Simulation summary

m-zirconium(IV) oxide, fluorine–magnesium defect pair (F(O)–Mg(Zr)), charge 0, spin 1/2, on the O site with 3 Zr at a mean 2.09 Å, about C1 symmetry, nucleus: O with 3 Zr at 2.05 to 2.21 Å, 2.66 Å from the atom with the most spin by HSE06 (remark: this charge is never the stable one) => isotropic ¹⁷O HFCC -13.0 MHz, anisotropic ¹⁷O hyperfine coupling constant b (A∥ = a + 2b) -10.2 MHz, electric quadrupole interaction constant eQV_zz/h of O-17 -1.38 MHz, nuclear quadrupole coupling asymmetry η 0.87, spin density integrated over the atom's Voronoi cell 0.058 electrons, atomic s spin population ρ_s (PAW sphere) 0.002 electrons
monoclinic hafnium(IV) oxide (P2_1/c, #14), magnesium–tungsten defect pair (Mg(Hf)–W(Hf)), charge -1, spin 1/2, about C1 symmetry, nucleus: O with 1 W at 1.93 Å and 2 Hf at 2.13 to 2.17 Å, 1.93 Å from the atom with the most spin by PBEsol on HSE06 geometries => isotropic ¹⁷O HFCC 2.93 MHz, anisotropic ¹⁷O hyperfine coupling constant b (A∥ = a + 2b) -5.10 MHz, electric quadrupole interaction constant eQV_zz/h of O-17 -2.27 MHz, spin density integrated over the atom's Voronoi cell 0.037 electrons
β-Ga2O3 (C2/m), Ca on Ga's site next to Cl on O's site, charge +1, spin 1/2, on the O site with 3 Ga at a mean 1.91 Å and the Ga site with 6 O at a mean 2.00 Å, about C1 symmetry, nucleus: O with 3 Ga at 1.86 to 1.96 Å, 2.71 Å from the atom with the most spin by HSE06 => isotropic ¹⁷O HFCC -9.94 MHz, anisotropic ¹⁷O hyperfine coupling constant b (A∥ = a + 2b) -8.72 MHz, electric quadrupole interaction constant eQV_zz/h of O-17 6.74 MHz, nuclear quadrupole coupling asymmetry η 0.18, spin density integrated over the atom's Voronoi cell 0.047 electrons, atomic s spin population ρ_s (PAW sphere) 0.002 electrons
alpha-Al2O3 (R-3c), Ca on Al's site next to interstitial Cu, charge +2, spin 1, about C1 symmetry, nucleus: O with 1 Cu at 1.87 Å, 3 Al at 1.88 to 2.10 Å and 1 Ca at 2.33 Å, 1.87 Å from the atom with the most spin by HSE06 => isotropic ¹⁷O HFCC -18.7 MHz, anisotropic ¹⁷O hyperfine coupling constant b (A∥ = a + 2b) -17.8 MHz, electric quadrupole interaction constant eQV_zz/h of O-17 -3.91 MHz, nuclear quadrupole coupling asymmetry η 0.63, spin density integrated over the atom's Voronoi cell 0.192 electrons, atomic s spin population ρ_s (PAW sphere) 0.006 electrons
quartz (silicon(IV) oxide) (P3_221, #154), sulfur–tin defect pair (S(O)–Sn(Si)), charge +3, spin 1/2, about C1 symmetry, nucleus: O with 1 S at 1.55 Å and 1 Si at 1.74 Å, 1.55 Å from the atom with the most spin by r2SCAN on HSE06 geometries (remark: in a test radical the isotropic part was over 25% off the all-electron value) => isotropic ¹⁷O HFCC -27.2 MHz, anisotropic ¹⁷O hyperfine coupling constant b (A∥ = a + 2b) -26.9 MHz
HfZrO4 (Pc), F on O's site next to Si on Hf's site, polar orthorhombic phase, Hf and Zr in alternate (001) planes, charge 0, spin 1/2, on the O site with 2 Hf and 1 Zr at a mean 2.11 Å, about C1 symmetry, nucleus: O with 1 Si at 1.68 Å, 1 Hf at 2.17 Å and 1 Zr at 2.37 Å, 1.68 Å from the atom with the most spin by HSE06 (remark: this charge is never the stable one) => isotropic ¹⁷O HFCC -78.2 MHz, anisotropic ¹⁷O hyperfine coupling constant b (A∥ = a + 2b) -10.9 MHz, electric quadrupole interaction constant eQV_zz/h of O-17 -3.81 MHz, nuclear quadrupole coupling asymmetry η 0.79, spin density integrated over the atom's Voronoi cell 0.070 electrons, atomic s spin population ρ_s (PAW sphere) 0.009 electrons
B1 magnesium monoxide, nitrogen–vacancy defect pair (N(O)–V(Mg)), charge 0, spin 1/2, about Cs symmetry, nucleus: O with 1 N at 1.42 Å and 3 Mg at 1.99 to 2.29 Å, 1.42 Å from the atom with the most spin by DD-PBE0 on HSE06 geometries (remark: this charge is never the stable one) => isotropic ¹⁷O HFCC -25.1 MHz, anisotropic ¹⁷O hyperfine coupling constant b (A∥ = a + 2b) -34.6 MHz, electric quadrupole interaction constant eQV_zz/h of O-17 -13.1 MHz, spin density integrated over the atom's Voronoi cell 0.186 electrons
HfSiO4 (I41/amd), Si on Hf's site next to a vacancy of O, charge -1, spin 1/2, about C1 symmetry, nucleus: O with 1 Si at 1.60 Å and 1 Hf at 2.06 Å, 2.42 Å from the atom with the most spin by HSE06 => isotropic ¹⁷O HFCC -31.4 MHz, anisotropic ¹⁷O hyperfine coupling constant b (A∥ = a + 2b) -4.93 MHz, electric quadrupole interaction constant eQV_zz/h of O-17 -3.34 MHz, nuclear quadrupole coupling asymmetry η 0.54, spin density integrated over the atom's Voronoi cell 0.039 electrons, atomic s spin population ρ_s (PAW sphere) 0.004 electrons